the aqueous cleavage of the Si-H bond of Si(GeH3)3-H (a cluster model of SiGe) by OH⁻, 3 further explicit waters, etchant at 1 mol/L, associative path by ωB97M-V/SMD//B3LYP-D4 (remark: this method missed its lab check) -> electronic energy of the product complex relative to the separated reactants -89.8 kJ/mol
zinc-blende CdS (F-43m), Ni on Cd's site, in the growth that favours it most, with chemical potentials relative to the elements of -0.14 eV for Ni and -0.75 eV for Cd by r²SCAN with HSE06 band edges (remark: not checked against measurements) -> formation energy with Fermi level at valence band top (charge +1) 0.17 eV, formation energy with Fermi level at valence band top (charge 0) 0.65 eV, formation energy with Fermi level at valence band top (charge -1) 2.85 eV, formation energy with Fermi level in mid gap 0.65 eV
diamond-cubic Ge (Fd-3m), vacancy of Ge, at the measured lattice, charge -2, spin 1, about C3v symmetry, nucleus: Ge with 4 Ge at 2.45 to 2.46 Å, 4.27 Å from the atom with the most spin, mean of 3 alike by PBEsol on HSE06 geometries (remark: the ground state is unsure; probably depends on the cell's size; sensitive to the k-mesh; the isotropic part lacks core polarization) -> isotropic ⁷³Ge hyperfine coupling a -2.44 MHz, axial ⁷³Ge hyperfine coupling b (A∥ = a + 2b) -0.62 MHz
Au (Fm-3m), Re substituting for Au at the (111) coherent twin boundary by DFT-r2SCAN (remark: this method missed its lab check) -> change in the fault energy per 1% of sites (estimated for a dilute random solution) 3.0 mJ/m²
ZnGaInO<sub>4</sub> (P2/m), Mg<sub>Zn</sub>–H<sub>i</sub> center, row-type Ga/Zn arrangement, net charge: +1, defect symmetry: C1 by HSE06 at r²SCAN's lattice -> bond length H-O (at the defect) 0.966 Å, distance H···O (to the nearest acceptor that the defect's H faces) 2.093 Å
a-In-Ga-O (cation ratio In:Ga = 1:5), O atom (bonded to 2 In and 1 Ga at 1.80 to 2.13 Å), defect-free, melt-quenched sample 2 by HSE06 on r²SCAN geometries (remark: such values missed their lab check; a learned potential made the glass) -> quadrupole coupling C_Q of ¹⁷O 6.11 MHz
CF adsorbed on bare CoSi2(111), ending in a Si-Co-Si trilayer, coverage 0.91 per nm², intact by RPBE (remark: at best metastable, as a reacted form is lower in r2SCAN+rVV10; a bond of the surface opens) -> shortest bond from adsorbate C to surface Si 2.00 Å
amorphous SiO<sub>2</sub> with 4.1×10¹⁴ OH/cm², reaction Ru(tmm)(CO)3 → Ru(tmm)(CO)2* + CO (Ru(tmm)(CO)3 = tricarbonyl(trimethylenemethane)ruthenium) at a full inhibitor layer of HCOOH (bound by HCOOH + OH* → CHO2* + H2O; 4.1 per nm²), less one molecule per cell,, at a gas pressure of 10 Pa, in a 1.45 nm² simulation cell by transition-state theory on optB88-vdW//r²SCAN+rVV10 (remark: not checked against measurements; one patch of a glass that a learned potential made; the slab has a lower form; with estimated vibrations) -> log10 of the rate constant of the reaction from the adsorbed state in s⁻¹ (250 °C) -5.2